Task: estimate the PBEsol+D3(BJ) result for the (101) surface of rutile SnO2 in P42/mnm (10.7 Å film).
Answer: CBM depth below vacuum 6.41 eV
In the lab, SnO2 (P42/mnm) shows an electron affinity of 4.8 eV.

Task: estimate the HSE06 result for an indium-on-cadmium substitution (site 2 of 5) in Cd5 S8 Zn3 in P3m1 (1/15 substitution) (remark: doubtful: it includes the strain energy of another functional's geometry).
Answer: substitution energy E_sub 1.32 eV

Q: What does PBEsol give for YSi3 in I4/mmm?
A: The density of states N(E) averaged over approximately E_F ± 0.4 eV is 0.369 states/eV per atom.

Q: What does PET-MAD-S 1.6 (machine-learned potential) give for Mo3 Nb2 Ti1 in Cmm2?
A: The average volume per atom is 16.7 Å3/atom.

Task: estimate the SOGGA result for Co1 Fe1 Ni4 (110) in Pmm2 (film thickness 6.0 Å).
Answer: density of states N(E) averaged over approximately E_F ± 0.2 eV 1.270 states/eV per atom and highest spin magnetic moment among all atomic sites 2.881 μB

Q: What does HSE06 give for Cd3 Mg2 S1 Te4 in R3m?
A: The calculated band-gap energy is 1.76 eV.

Task: estimate the r2SCAN result for Al4 B15 C1 Mo4 in Cm.
Answer: density of states N(E) averaged over approximately E_F ± 0.4 eV 0.267 states/eV per atom

Q: What does LDA give for NaCl-type YSe (001) (film thickness 5.7 Å)?
A: The calculated band-gap energy is 0.00 eV.
As measured, bulk YSe (Fm-3m) has a band gap of 0 eV (a metal, no gap).

Task: estimate the r2SCAN result for a molybdenum-on-rhenium substitution in F6 Na1 Re1 in Fm-3m (1/4 substitution).
Answer: cell parameter a 8.306 Å and change in cell volume per atom 0.070 %

Task: estimate the HSE06 result for Ni substituting for Pd (next to 4 Au, 7 Pd and 1 W) in WPd4Au in Pmmm (1 in 24).
Answer: density of states N(E) averaged over approximately E_F ± 0.4 eV 0.417 states/eV per atom

Q: What does r2SCAN give for Ag1 Zr4 (001) in I4/mmm (film thickness 10.6 Å) (remark: doubtful: it includes the strain energy of another functional's geometry)?
A: The surface energy σ is 1.41 J m⁻².

Q: What does HSE06 give for Fr1 Sc1 Se2 in P6_3/mmc?
A: The calculated max. energy gap near E_F is 2.281 eV and the calculated energy separation between the highest filled and lowest empty states is 2.281 eV.

Q: What does r2SCAN give for Mg2 Pb2 Se3 Te1 (010) in P1 (film thickness 4.2 Å)?
A: The calculated E_g^dir is 2.554 eV.

Q: What does PET-OMat-S (machine-learned potential) give for a neutral iridium vacancy in Ga4 Ir1 Rh2 Sr1 in R-3m (32-atom simulation cell, with respect to the elemental phases)?
A: The E_f is 0.59 eV.

Q: What does PET-OMat-S (machine-learned potential) give for Ir3 Y2 Zr1 (10-10) in P6_3/mmc (film thickness 4.9 Å)?
A: The surface energy σ is 1.58 J m⁻².

Q: What does PBEsol give for a tantalum-on-uranium substitution in Cs2 S4 U1 in I4/mmm (1/5 substitution)?
A: The cell parameter a is 5.104 Å, the length of lattice vector c is 17.10 Å, the ⟨d⟩ from the doped site to its 6 NNs is 2.436 Å and the change in cell volume per atom is -2.181 %.

Q: What does PBEsol give for the (100) surface of Cs2AgAuCl6 in I4/mmm (10.8 Å film)?
A: The E_vac − E_VBM is 6.19 eV.

Q: What does PBEsol give for Au3O4 in P21/c?
A: The average volume per atom is 13.8 Å3/atom.

Task: estimate the TM result for Ge4 S3 Sn2 Te3 in Pm (remark: doubtful: it includes the strain energy of another functional's geometry).
Answer: formation energy referenced to the P21/m phases of SnGe2Te3 and SnGe2S3 17.27 meV/atom

Task: estimate the HSE06 result for Pd2Bi in P-62m.
Answer: density of states N(E) averaged over approximately E_F ± 0.4 eV 0.405 states/eV per atom

Task: estimate the PET-OMat-S (machine-learned potential) result for a cesium-on-barium substitution (8-fold site) in Ba4 Ir1 O6 in R-3c (1/16 substitution).
Answer: substitution energy E_sub 2.75 eV

Task: estimate the r2SCAN+SOC result for neutral antisite hafnium on the rhodium sublattice in Hf1 P1 Rh1 in P31m (supercell of 27 atoms).
Answer: density of states N(E) averaged over approximately E_F ± 0.4 eV 0.440 states/eV per atom

Q: What does r2SCAN-L give for Ag2 Ba2 Se3 in P-1?
A: The calculated max. energy gap near E_F is 1.408 eV and the calculated energy separation between the highest filled and lowest empty states is 1.408 eV.

Task: estimate the HSE06 result for La3RhAl3Ge2 in P31m.
Answer: density of states N(E) averaged over approximately E_F ± 0.4 eV 0.281 states/eV per atom